Simulation summary

1. reaction Rh(acac)3* + H* → Rh(acac)2* + Hacac* on Rh(111) precovered with 5.1 H per nm², 1.57 nm² cell, Hacac: acetylacetone (enol), acac: acetylacetonate: rev-vdW-DF2 (remark: this method missed its lab check on clean surfaces' barriers; the barrier may be too low, as DFT didn't follow the whole path; DFT didn't follow the whole path) activation barrier from the separately adsorbed reactants 1.48 eV
2. interstitial H in non-crystalline Ga-Zn oxide of metal ratio Ga:Zn = 1:2, n = 27 electron-trap sites, EF = E_CBM: HSE06 (relaxed in HSE06) (remark: a learned potential made the glass) share of sites whose stable charge is +1 100 %